Calculated properties

* SbAsP2 (P1), sheet, 1 layer: PBE+D3 (remark: doubtful) electron affinity 3.37 eV
* ordered HgSe0.5Te0.5 (P3m1, trigonal), (11-20) facet, 6.9 Å slab: GGA-PBE electron affinity 4.40 eV
* AgCuS (Cmcm), (010) surface, 6.8 Å film: GGA-PBE electron affinity 4.24 eV
* zincblende AlP (F-43m, cubic), (110) facet, 5.8 Å slab: GGA-PBE electron affinity 5.20 eV
* cotunnite (PbCl2), (100) facet, 11.3 Å slab: optB86b-vdW electron affinity 3.10 eV
* ScAlN2 (C2/m), (010) surface, 4.5 Å film: GGA-PBEsol electron affinity 3.46 eV
* ordered AgBr0.5I0.5 (R3m, rhombohedral), (11-20) facet, 8.9 Å slab: GGA-PBEsol electron affinity 4.19 eV
* AlGa2NP2 (P3m1, trigonal), (11-20) facet, 7.3 Å slab: WC electron affinity 4.04 eV
* perovskite MgGeO3 (Pnma, orthorhombic), (100) facet, 10.3 Å slab: DFT-LDA electron affinity 4.62 eV
* MoSeTe (R3m), sheet, 1 layer: DFT-LDA (remark: doubtful) electron affinity 3.68 eV
* In4TeSe2S (Cm, monoclinic), 2D sheet, 1 ML: HSE06@PBE (remark: doubtful) electron affinity 3.95 eV
* ordered In0.5Al0.5N (R3m, rhombohedral), (11-20) facet, 9.9 Å slab: GGA-PBE electron affinity 4.24 eV